First-principles data

According to scalar-relativistic LDA, a neutral Mn atom interacting with a neutral Cu atom in vacuum (lowest electronic state found, relative to the separated-atom limit) (remark: not checked against measurements) has an interaction energy at a separation of 0.25 Å of 7786.2 eV, an interaction energy at a separation of 0.3 Å of 5027.6 eV, an interaction energy at a separation of 0.35 Å of 3429.0 eV, an interaction energy at a separation of 0.4 Å of 2422.0 eV, an interaction energy at a separation of 0.45 Å of 1665.8 eV and an interaction energy at a separation of 0.5 Å of 1163.1 eV.

At the PBE0-D4//rev-vdW-DF2 level, the sublimation Zr2(dmap)2(OiPr)6(s) → Zr2(dmap)2(OiPr)6(g) (molecular crystal, space group P-1, 2 formula units per primitive cell, an ordered model of a disordered crystal) (remark: the same calculation in rev-vdW-DF2 missed its lab check on differences between like compounds) shows a static-lattice sublimation energy of 129.2 kJ mol⁻¹, a ΔH_sub(298 K) estimated as ΔE_static − 2RT of 124.3 kJ mol⁻¹ and a van der Waals (D4) contribution to the static-lattice sublimation energy of 159.2 kJ mol⁻¹.

At the DFT (r2SCAN) level, an O vacancy with 2 added F near the a-SiO₂/a-InGaZnO₄ interface (model 2) (distance from interface 1 into the amorphous InGaZnO₄: 1.2 Å) (remark: one site in one model; the defect moves or rebonds away from this site; a nearby site is lower; a lower structure may be missing; not checked against measurements) shows a total detachment energy of 2 F to free atoms, Fermi level at the valence band edge of amorphous InGaZnO₄ of 6.73 eV, an energy released on binding 2 free F atoms, for E_F at mid-gap of amorphous InGaZnO₄ of 8.24 eV and an E_b relative to 2 free F atoms (positive if bound), E_F at the CBM of a-InGaZnO₄ of 9.75 eV.

According to optB88-vdW//rev-vdW-DF2, the elementary step *Al(N(CH₃)₂)Cl₂ → *Al(N(CH₃)₂)Cl + *Cl on RhAl(110) (Al/Rh-terminated) (remark: the same calculation in rev-vdW-DF2 missed its lab check) has a reaction barrier measured from the adsorbed reactant of 0.16 eV and an apparent activation energy relative to the gas-phase reactant of -2.26 eV.

At the HSE06 on r2SCAN+rVV10 geometries level, layered hexagonal (held flat) AlN with Hf on 12.5% of the cation sites and compensating vacancies on 4.17% of the cation sites (stress-free, one quasi-random Al40Hf6N48 cell) (remark: not checked against measurements) shows a highest occupied level relative to that of the wurtzite phase, aligned at the anions of 0.37 eV and a ΔCBM vs. wurtzite, anion alignment of 0.03 eV.

At the LAK on r2SCAN geometries level, a Zn atom (bonded to 5 O at 2.01 to 2.15 Å) in amorphous In-Zn oxide (In:Zn = 1:3) (defect-free, quenched sample 1) (remark: such values missed their lab check; a learned potential made the glass) shows a ⁶⁷Zn quadrupole coupling C_Q (eQV_zz/h) of 10.9 MHz.

At the r2SCAN+rVV10 level, a C atom (bonded to 3 H and C) of gaseous toluene (one molecule in free space) shows a bond length d(C-H) of 1.09 Å and an internuclear distance of the carbon-carbon bond of 1.50 Å.

At the vdW-DF2 level, SiHCl₃ over Mo(110) half covered by a (2×1) O adlayer in threefold hollows (coverage 0.89 per nm², reacted: split into SiHCl2 (on O) and Cl (on Mo), 1 Si-Cl bond opened) (remark: not checked against measurements; other products may be lower) shows a reactive chemisorption energy, gas-phase reference (negative = exothermic) of -1.45 eV.

According to scalar-relativistic MP2, a neutral Kr atom interacting with a neutral La atom in vacuum (lowest electronic state found, relative to the separated-atom limit) (remark: not checked against measurements) has an interaction energy at a separation of 0.4 Å of 5430.9 eV, an interaction energy at a separation of 0.45 Å of 3861.7 eV, an interaction energy at a separation of 0.5 Å of 2850.4 eV, an interaction energy at a separation of 0.7 Å of 984.2 eV, an interaction energy at a separation of 0.8 Å of 597.9 eV and an interaction energy at a separation of 0.9 Å of 384.6 eV.

According to PBE0-D3(BJ) on r2SCAN+rVV10 geometries, the reaction P=O + NH3 → P(NH2)-OH of one molecule with one P=O bond in phosphosilicate glass with one P to eight Si (modelled as Si32P4O74) (at one 1.45 Å bond picked for a low transition state, with the attacked P bonded to 4 O, and the double bond's O to 1 P) (remark: not checked against measurements; the glass is a bond-switching model; other bonds change too) has an encounter complex energy relative to the infinitely separated molecule and glass of -0.51 eV.

At the CCSD(T)//ωB97X-D3(BJ) level, the gas-phase dissociative electron attachment e⁻ + BMeCl → BCl + CH3⁻ (remark: not checked against measurements) shows a thermochemical onset at 0 K of 2.55 eV.

According to CCSD(T)//ωB97X-D3(BJ), the gas-phase insertion reaction of SiH₂ with SiH(CH₃)₃ giving CH₃Si(CH₃)₂SiH₃ has a heat of reaction ΔH at 298 K of -220.4 kJ mol⁻¹.